Calculated properties

Task: estimate the r²SCAN on HSE06 geometries result for Cl on O's site next to Nb on Zr's site in monoclinic ZrO2 (P21/c) (charge +1, spin 1/2, on the O site with 3 Zr at a mean 2.09 Å, about C1 symmetry, nucleus: Zr with 7 O at 2.04 to 2.26 Å, 3.35 Å from the atom with the most spin) (remark: hardly checked against measurements for such a metal; the isotropic part lacks core polarization; in a test radical the isotropic part was over 25% off the all-electron value).
Answer: axial ⁹¹Zr hyperfine coupling b (A∥ = a + 2b) 0.58 MHz